First-principles data

According to DFT-r2SCAN, cubic Na2S (remark: doubtful) has a hole mass (harmonic mean over directions) of 1.105 m_e.
According to mBJ+SOC, zinc-blende GaAs in F-43m has a hole mass (harmonic mean over directions) of 0.165 m_e. In the lab, GaAs (F-43m) shows a hole mass of 0.45 m_e (zincblende).
According to MS2, B3 AlAs has a hole mass (harmonic mean over directions) of 0.285 m_e.
According to MS2, Mg2ZnO3 in I4/mmm (+0.75% biaxial strain in the (001) plane) has a hole mass (harmonic mean over directions) of 0.843 m_e.
According to DFT-r2SCAN, wurtzite CdS in P63mc (at 1.5 GPa) has a hole mass (harmonic mean over directions) of 0.383 m_e. Experimentally, CdS (P63mc) at ambient pressure has a hole mass of 0.8 m_e (300 K).
At the DFT-PBE level, YInN2 in P-4m2 shows a hole mass (harmonic mean over directions) of 1.023 m_e, a shear modulus (Hill average) of 34.48 GPa, a Young's modulus (Hill average) of 93.86 GPa, an elastic constant C11 of 185.8 GPa and an elastic constant C12 of 60.01 GPa.
According to DFT-PBEsol, LaYCu2O4 in P2/m (remark: doubtful: it relaxed to a cell whose proportions differ from the given one's by over 8%) has a hole mass (harmonic mean over directions) of 1.825 m_e, a shear modulus (Hill average) of 30.68 GPa, a Young's modulus (Hill average) of 84.74 GPa, a highest zone-centre vibration of the computed cell of 666.9 cm⁻¹, an energy of mixing from LaCuO2 and YCuO2 in the R-3m structure of 15.60 meV/atom and a Poisson's ratio (Hill average) of 0.381.
According to DFT-PBE, HfSiC2 in R3m (remark: doubtful) has a hole mass (harmonic mean over directions) of 1.294 m_e.
According to PBE+D3(BJ), wurtzite BeO has a hole mass (harmonic mean over directions) of 0.904 m_e.
At the GFN1-xTB (tight binding) level, cubic BAs in F-43m (+2.4% biaxial strain in the (001) plane, other dimensions held) shows a hole mass (harmonic mean over directions) of 0.195 m_e, an energy relative to the unstrained cell of 16.78 meV/atom and a mean in-plane stress, positive in tension of 8.070 GPa.
According to DFT-r2SCAN, w-BN in P63mc (at 5 GPa) has a hole mass (harmonic mean over directions) of 0.666 m_e.
At the DFT-PBEsol level, SrCaCd4P4 in C2/m shows a hole mass (harmonic mean over directions) of 0.164 m_e, a shear modulus (Hill average) of 37.29 GPa, a Young's modulus (Hill average) of 93.23 GPa, a highest zone-centre vibration of the computed cell of 293.2 cm⁻¹, an energy of mixing from CaCd2P2 and SrCd2P2 in the P-3m1 structure of 4.590 meV/atom and a Poisson's ratio (Hill average) of 0.250.
According to DFT-r2SCAN, Mg3ZnO4 in Pm-3m (-3% biaxial strain in the (001) plane, other dimensions held) (remark: doubtful) has a hole mass (harmonic mean over directions) of 0.864 m_e.
According to DFT (LDA), 2H-GaP has a hole mass (harmonic mean over directions) of 0.251 m_e. Experimentally, GaP (F-43m) has a hole mass of 0.67 m_e (300 K).
According to TPSS, Al3P2As in Imm2 has a hole mass (harmonic mean over directions) of 0.366 m_e.
At the rev-vdW-DF2 level, Al2GaN3 in I4/mmm (on the lattice of Sc2GaN3) shows a hole mass (harmonic mean over directions) of 0.753 m_e.